DFT results

1. amorphous In-Ga oxide (In:Ga = 1:5), O atom (bonded to 2 In and 1 Ga at 1.84 to 2.23 Å), defect-free, quenched sample 6: r²SCAN (remark: such values missed their lab check; a learned potential made the glass) oxygen-17 quadrupolar coupling C_Q 6.09 MHz, asymmetry ηQ of the quadrupole coupling tensor 0.33
2. amorphous ternary oxide containing gallium and zinc in a mole ratio of 1 to 1, O atom (bonded to 3 Ga; 3.03 Å from the defect) at interstitial H (charge -1; as H on metal; nearest metals Zn at 1.7 Å, Zn at 1.8 Å, Ga at 3.0 Å, Ga at 3.1 Å and Ga at 3.1 Å): r²SCAN (remark: such values missed their lab check; a learned potential made the glass; usually not the lowest form at this charge) oxygen-17 quadrupolar coupling C_Q 6.13 MHz, asymmetry ηQ of the quadrupole coupling tensor 0.06
3. amorphous 2:1:3 indium-gallium-zinc oxide, O atom (neighbours Ga at 1.92 Å (which has 4 O), In at 2.24 Å (5 O), In at 2.24 Å (6 O), In at 2.27 Å (6 O); 1.68 Å from the defect) at an O vacancy with one H 3.7 Å away (charge +1; as H on metal; the missing O was bonded to 3 In and 2 Zn; the metals nearest to the vacant site are Zn at 2.2 Å, In at 2.2 Å, In at 2.3 Å, In at 2.5 Å and Zn at 2.5 Å): r²SCAN (remark: such values missed their lab check; a learned potential made the glass) oxygen-17 quadrupolar coupling C_Q 2.62 MHz, asymmetry ηQ of the quadrupole coupling tensor 0.83
4. amorphous In-Ga-Zn oxide (In:Ga:Zn = 3:1:1), O atom (bonded to 2 In and 1 Ga at 1.82 to 2.33 Å), defect-free, quenched sample 5: HSE06 on r2SCAN geometries (remark: such values missed their lab check; a learned potential made the glass) oxygen-17 quadrupolar coupling C_Q 5.40 MHz
5. amorphous In-Ga-Zn oxide (In:Ga:Zn = 1:2:1), O atom (bonded to 1 Ga and 3 Zn at 1.88 to 2.11 Å), defect-free, quenched sample 6: HSE06 on r2SCAN geometries (remark: such values missed their lab check; a learned potential made the glass) oxygen-17 quadrupolar coupling C_Q 5.01 MHz
6. a-InGaZnO4 at a low density of 5.24 g/cm³, O atom (bonded to 2 Ga and 2 Zn; to 2 Ga and 1 Zn without the defect; 3.22 Å from the defect) at an O vacancy with one H 2.4 Å away (charge -1; as H on metal; the missing O was bonded to 1 Ga and 2 Zn; the metals nearest to the vacant site are Zn at 1.5 Å, Ga at 1.6 Å, Zn at 1.6 Å, Zn at 3.5 Å and Ga at 3.6 Å): HSE06 on r2SCAN geometries (remark: such values missed their lab check; a learned potential made the glass; metals trap two of the electrons, and in HSE06 such forms are almost never as stable as charge +1) oxygen-17 quadrupolar coupling C_Q 3.69 MHz
7. amorphous 2:3:1 indium-gallium-zinc oxide, O atom (bonded to 1 In and 2 Ga at 1.93 to 2.17 Å), non-defective cell, melt-quench realization 4: r²SCAN (remark: such values missed their lab check; a learned potential made the glass) oxygen-17 quadrupolar coupling C_Q 1.95 MHz, asymmetry ηQ of the quadrupole coupling tensor 0.85
8. amorphous In-Ga-Zn oxide (In:Ga:Zn = 1:3:6), O atom (bonded to 3 Ga; 3.33 Å from the defect) at interstitial H (charge -1; as a hydroxyl; nearest metals Ga at 2.5 Å, Zn at 2.5 Å, In at 3.0 Å, In at 3.0 Å and Ga at 3.0 Å): HSE06 on r2SCAN geometries (remark: such values missed their lab check; a learned potential made the glass; it may ionize in a larger cell; metals trap two of the electrons, and in HSE06 such forms are almost never as stable as charge +1) oxygen-17 quadrupolar coupling C_Q 5.99 MHz
9. amorphous ternary oxide containing indium and zinc in a mole ratio of 5 to 1, O atom (bonded to 3 In and 1 Zn; 3.03 Å from the defect) at an O vacancy (charge 0; the missing O was bonded to 1 In and 2 Zn; nearest metals Zn at 1.6 Å, Zn at 1.6 Å, In at 1.8 Å, In at 3.1 Å and In at 3.6 Å): LAK on r2SCAN geometries (remark: such values missed their lab check; a learned potential made the glass; the sign means little, as η is near 1) oxygen-17 quadrupolar coupling C_Q 1.18 MHz
10. amorphous In-Ga-Zn oxide (In:Ga:Zn = 1:3:2), O atom (bonded to 1 In, 1 Ga and 2 Zn; 2.36 Å from the defect) at an O vacancy holding one H (charge -1; as H on metal; the missing O was bonded to 2 Ga and 1 Zn; nearest metals Ga at 1.6 Å, Zn at 1.7 Å, Ga at 1.9 Å, Ga at 2.9 Å and Zn at 3.4 Å): HSE06 on r2SCAN geometries (remark: such values missed their lab check; a learned potential made the glass; it may ionize in a larger cell; metals trap two of the electrons, and in HSE06 such forms are almost never as stable as charge +1) oxygen-17 quadrupolar coupling C_Q -2.94 MHz
11. amorphous ternary oxide containing indium and zinc in a mole ratio of 1 to 1, O atom (bonded to 1 In and 2 Zn; to 2 In and 2 Zn without the defect; 3.05 Å from the defect) at an O vacancy (charge +2; the missing O was bonded to 2 In and 2 Zn; nearest metals Zn at 2.1 Å, In at 2.3 Å, Zn at 2.5 Å, In at 3.0 Å and In at 3.6 Å): r²SCAN (remark: such values missed their lab check; a learned potential made the glass; includes a lasting rearrangement of the glass; the sign means little, as η is near 1) oxygen-17 quadrupolar coupling C_Q -1.76 MHz, asymmetry ηQ of the quadrupole coupling tensor 1
12. amorphous ternary oxide containing gallium and zinc in a mole ratio of 1 to 5, O atom (bonded to 1 Ga and 3 Zn; 2.74 Å from the defect) at an O vacancy holding two H (charge +2; as one H on metal and a hydroxyl; the missing O was bonded to 2 Ga and 1 Zn; nearest metals Ga at 1.7 Å, Zn at 2.0 Å, Ga at 2.9 Å, Zn at 3.0 Å and Ga at 3.3 Å): LAK on r2SCAN geometries (remark: such values missed their lab check; a learned potential made the glass) oxygen-17 quadrupolar coupling C_Q 2.28 MHz
13. amorphous In-Ga oxide (In:Ga = 1:2), O atom (bonded to 3 Ga; 3.37 Å from the defect) at interstitial H (charge +1; as a hydroxyl; nearest metals Ga at 2.4 Å, Ga at 2.4 Å, Ga at 3.0 Å, Ga at 3.1 Å and In at 3.4 Å): r²SCAN (remark: such values missed their lab check; a learned potential made the glass) oxygen-17 quadrupolar coupling C_Q 6.37 MHz, asymmetry ηQ of the quadrupole coupling tensor 0.20
14. amorphous In-Zn oxide (In:Zn = 2:1), O atom (bonded to 2 In and 1 Zn; to 2 In and 2 Zn without the defect; 3.00 Å from the defect) at interstitial H (charge -1; as H on metal; nearest metals Zn at 1.7 Å, In at 1.9 Å, Zn at 2.8 Å, Zn at 3.0 Å and Zn at 3.4 Å): LAK on r2SCAN geometries (remark: such values missed their lab check; a learned potential made the glass; usually not the lowest form at this charge; includes a lasting rearrangement of the glass) oxygen-17 quadrupolar coupling C_Q 2.58 MHz
15. amorphous ternary oxide containing indium and gallium in a mole ratio of 3 to 1, O atom (bonded to 2 In and 1 Ga; 3.32 Å from the defect) at an O vacancy holding one H (charge +1; as H on metal; the missing O was bonded to 3 In and 1 Ga; nearest metals In at 2.1 Å, In at 2.1 Å, Ga at 2.4 Å, In at 2.6 Å and In at 3.6 Å): HSE06 on r2SCAN geometries (remark: such values missed their lab check; a learned potential made the glass) oxygen-17 quadrupolar coupling C_Q 6.12 MHz
16. amorphous ternary oxide containing indium and gallium in a mole ratio of 2 to 1, O atom (bonded to 2 In and 1 Ga at 1.91 to 2.05 Å), non-defective cell, melt-quench realization 5: HSE06 on r2SCAN geometries (remark: such values missed their lab check; a learned potential made the glass) oxygen-17 quadrupolar coupling C_Q 4.58 MHz